DFT results

Calculations on the reaction Ni(CH2CHCH2)* → Ni(CH2CHCH)* + H* on Al-terminated NiAl(100) with rev-vdW-DF2 yield a C-H distance in the transition state (breaking bond) of 1.66 Å, a magnitude of the transition state's imaginary frequency (rigid slab) of 1094 cm-1, a net Bader charge on the adsorbate in the transition state of -2.75 e and a zero-point correction to the forward barrier of -0.20 eV.
With ωB97X-D3(BJ), we obtain for gaseous LaCp2(SH)⁻ (doublet, anion of: bis(cyclopentadienyl)(sulfanyl)lanthanum) a Hirshfeld charge on the La atom of 0.25 e, a least positive Hirshfeld charge on one cyclopentadienyl ligand of -0.43 e, a most positive Hirshfeld charge on one cyclopentadienyl ligand of -0.41 e, a Hirshfeld charge on the sulfanyl ligand of -0.41 e, a Hirshfeld spin population on the La atom of 0.77 and a lowest Hirshfeld spin population on one cyclopentadienyl ligand of 0.10.
Calculations on the reaction SiH3CH3* → SiH2CH3* + H* on Si-terminated tetragonal MoSi2(112) precovered with 5.6 I per nm² (1.24 nm² cell) with r²SCAN+rVV10//rev-vdW-DF2 (remark: the same calculation in rev-vdW-DF2 missed its lab check on clean surfaces' barriers; the surface itself rearranges; the barrier may be far too high, as the path may not begin at the reactant's lowest pose; the layer rearranges into a higher form than its reference, and a lower one may exist; the search may have missed a lower arrangement of the layer) yield an activation barrier from the adsorbed reactant of 1.01 eV.
With HSE06 on r²SCAN geometries, we obtain for an O atom (bonded to 2 Ga and 2 Zn; 2.95 Å from the defect) at interstitial H (charge -1; as H on metal; nearest metals Ga at 1.5 Å, Zn at 2.4 Å, Ga at 2.5 Å, Ga at 2.9 Å and Ga at 3.3 Å) in amorphous GaZnO_x (Ga/Zn = 2/1) (remark: such values missed their lab check; a learned potential made the glass; usually not the lowest form at this charge) a quadrupole coupling C_Q of ¹⁷O of 3.07 MHz.
Calculations on an Al_i center in Re2Al (I4/mmm, tetragonal) with r²SCAN (remark: not checked against measurements; a lower path may exist) yield a migration volume (in the basal plane) of 1.3 Å³, a Vineyard attempt frequency (in the basal plane) of 3.8 THz and a magnitude of the saddle's imaginary frequency (in the basal plane) of 2.1 THz.
Calculations on S_O–Hf_Si in quartz (silica) (P3_221, trigonal) (charge -1, spin 1/2, about C1 symmetry, nucleus: Si with 3 O at 1.64 to 1.66 Å and 1 S at 2.06 Å, 3.03 Å from the atom with the most spin) with DD-PBE0 on HSE06 geometries (remark: this charge is never the stable one; the isotropic part lacks core polarization) yield an isotropic ²⁹Si hyperfine coupling a of -20.4 MHz and an axial ²⁹Si hyperfine coupling b (A∥ = a + 2b) of -13.0 MHz.
Calculations on a surface Hf atom (bonded to 5 O, and to Cl of the adsorbate; 0.9 Å below the adsorbate-free surface's top heavy atom; Hf-O 1.93 to 2.18 Å, Hf-adsorbate Cl 2.79 Å) beside reacted Si2Cl6 (split into Cl4Si2 (on O) and 2 × Cl (on Hf)) on clean monoclinic HfO2(001) surface (coverage 0.95 × 10¹⁴ cm⁻²) with PBEsol ΔSCF on r²SCAN+rVV10 geometries (remark: its lab check passed, but had no case like this; the surface is metastable, as it has a lower form; other products may be lower; less sure for a transition metal in a compound) yield a core-level Hf 4f7/2 binding-energy shift (relative to the substrate's own line) of 0.17 eV.
Calculations on a surface In atom (bonded to 5 O, and to O of the adsorbate; 1.2 Å below the adsorbate-free surface's top heavy atom; In-O 2.09 to 2.48 Å, In-adsorbate O 2.12 Å) beside intact adsorbed HCOOH on hydroxylated cubic bixbyite In2O3(111) (3.4 bridging OH/nm²) (coverage 0.56 × 10¹⁴ cm⁻²) with HSE06 ΔSCF on r²SCAN+rVV10 geometries (remark: its calibration, in a metal, may not carry over; at best metastable, as a reacted form is lower) yield a core-level In 3d5/2 binding energy (from the vacuum level of the adsorbate-free surface, calibrated to one measured line) of 448.79 eV.